First-principles data

Crystal & Symmetry & Case & Functional & Remark & Substitution energy [eV] \\
\hline
In4Sn3O12 & P1 & Ga substituting for In (site 3 of 4), 1 in 8 & r2SCAN & doubtful: the cell isn't fully relaxed & -0.12 \\
rhombohedral Pt3B2 & #167 & N_B center, 1 of 16 replaced & PBEsol & - & 3.90 \\
trigonal KLi2LuSb2 & #164 & Mg_Li center, 1 of 18 replaced & PET-OMAD-S (machine-learned potential) & - & 0.50 \\
Sc4C3 & I-43d, cubic & Na substituting for Sc, substituted fraction x = 1/16 & PET-MAD-S 1.6 (machine-learned potential) & - & 3.85 \\
tetragonal CaPdAl6 & #123 & Cu_Pd center, 1 of 4 replaced & r2SCAN & - & 1.52 \\
Nb5Si3 & Fmmm & In substituting for Si (site 3 of 3), 1 in 12 & vdW-DF2 & - & 2.88 \\
HfZr3O & R-3m & N substituting for O, 1 in 7 & SevenNet-0 (machine-learned potential) & - & 1.72 \\
monoclinic In3Ga2P2Sb3 & #5 & Si_Ga center, 1 of 6 replaced & PET-OMat-S+D3(BJ) (machine-learned potential) & - & 0.77 \\
B2 rhodium aluminide & #221 & Re_Al center, 1 of 16 replaced & SevenNet-0 (machine-learned potential) & - & 3.38 \\
tetragonal Ta5Mo3 & #107 & Zr_Ta center (site 1 of 4), 1 of 20 replaced & PBEsol & - & 0.57 \\
monoclinic Ti4GaGe7 & #5 & Si_Ge center (site 1 of 5), 1 of 28 replaced & r2SCAN & - & -0.08 \\
hexagonal Ta2NbVN4 & #187 & O_N center (next to 3 Ta and 3 V), 1 of 16 replaced & HSE06 & doubtful: it includes the strain energy of another functional's geometry & -0.84 \\